First-principles data

formula	space group	system	method	remark	energy of formation [eV]
monoclinic Sb4S3Te3	Cm	neutral interstitial H, 30-atom simulation cell, with respect to the elemental phases	PET-OMAD-S+D3(BJ) (machine-learned potential)	-	0.8
rhombohedral GaAl3O6	R3	neutral Al monovacancy (site 3 of 3), 40-atom simulation cell, with respect to the elemental phases	DFT (PBEsol)	doubtful	12.3
cubic CuSe2	Pa-3	neutral Se monovacancy, supercell of 24 atoms, under selenium-rich conditions	DFT (PBEsol)	-	1.0
tetragonal WO3	P4/nmm	neutral W monovacancy, supercell of 32 atoms, under oxygen-rich conditions	WC	doubtful: it includes the strain energy of another functional's geometry	8.4
wurtzite BeTe	-	neutral Be monovacancy, supercell of 48 atoms, under beryllium-rich conditions	DFT (PBEsol)	-	2.1
monoclinic Si5C3Ge2	Cm	neutral C monovacancy (site 3 of 3), 30-atom simulation cell, with respect to the elemental phases	DFT (r2SCAN)	doubtful	-0.9
monoclinic GaP	C2/m	neutral native Ga interstitial, -1% biaxial (11-20) strain, 36-atom supercell, Ga-rich conditions	DFT (r2SCAN)	doubtful: it includes the strain energy of another functional's geometry	3.5
cubic Laves phase CeAl2	-	neutral Al monovacancy, supercell of 24 atoms, under aluminum-rich conditions	DFT (PBEsol)	-	2.1
trigonal In2AlP3	P-3m1	neutral In monovacancy, 24-atom simulation cell, with respect to the elemental phases	vdW-DF-cx	doubtful: it includes the strain energy of another functional's geometry	2.0
tetragonal NbO2	I4_1/a	neutral interstitial H, supercell of 24 atoms, under niobium-rich conditions	DFT (LDA)	doubtful: it includes the strain energy of another functional's geometry	0.6
Ga3Al3N5P	P3m1	neutral N vacancy (site 5 of 5), 36-atom cell, from the pure elements	DFT (r2SCAN)	-	3.9
tetragonal Zr2CN	P4/mmm	neutral antisite C on the N sublattice, 32-atom simulation cell, with respect to the elemental phases	DFT (PBE)	doubtful: it includes the strain energy of another functional's geometry	1.7